Simulation summary

compound & space group & system & functional & calculated energy band gap [eV] \\
\hline
Ta2Pb & I4/mmm & (110) biaxial strain, ε∥ = -3.6%, ε⊥ = 0 & M06-SX & 0.00 \\